## Zr5Sn3 in P63/mcm, (10-12) surface
r2SCAN+rVV10 results
surface energy per unit area: 1.77 J/m²